Calculated properties

1. gas-phase reaction Mo(NtBu)2Cl2 → Mo(NtBu)2Cl + Cl: PBE0-D3(BJ) Mo-Cl bond length to the leaving ligand in the reactant 2.289 angstrom, Wiberg-Mayer bond order to the leaving group (total) 0.76, relaxed force constant of the bond that breaks 235 N/m, atoms-in-molecules (AIM) charge on the leaving ligand in the reactant -0.57 e, bond snapping energy (electronic, unrelaxed fragments) 438 kJ/mol
2. the gas-phase reaction MoF4Cl → MoF4 + Cl: PBE0-D3(BJ) Mo-Cl bond length to the leaving ligand in the reactant 2.213 angstrom, Wiberg-Mayer bond order to the leaving group (total) 1.07, relaxed force constant of the bond that breaks 299 N/m, atoms-in-molecules (AIM) charge on the leaving ligand in the reactant -0.39 e, bond snapping energy (electronic, unrelaxed fragments) 349 kJ/mol
3. the gas-phase reaction MoCl(OH)4 → Mo(OH)4 + Cl: PBE0-D3(BJ) Mo-Cl bond length to the leaving ligand in the reactant 2.413 angstrom, Wiberg-Mayer bond order to the leaving group (total) 0.58, relaxed force constant of the bond that breaks 131 N/m, atoms-in-molecules (AIM) charge on the leaving ligand in the reactant -0.67 e, bond snapping energy (electronic, unrelaxed fragments) 390 kJ/mol
4. gas-phase reaction MoCl4(NH2) → MoCl3(NH2) + Cl: PBE0-D3(BJ) Mo-Cl bond length to the leaving ligand in the reactant 2.306 angstrom, Wiberg-Mayer bond order to the leaving group (total) 0.84, relaxed force constant of the bond that breaks 196 N/m, atoms-in-molecules (AIM) charge on the leaving ligand in the reactant -0.51 e, bond snapping energy (electronic, unrelaxed fragments) 289 kJ/mol
5. gas-phase reaction MoFCl4 → MoFCl3 + Cl: PBE0-D3(BJ) Mo-Cl bond length to the leaving ligand in the reactant 2.291 angstrom, Wiberg-Mayer bond order to the leaving group (total) 0.88, relaxed force constant of the bond that breaks 220 N/m, atoms-in-molecules (AIM) charge on the leaving ligand in the reactant -0.47 e, bond snapping energy (electronic, unrelaxed fragments) 271 kJ/mol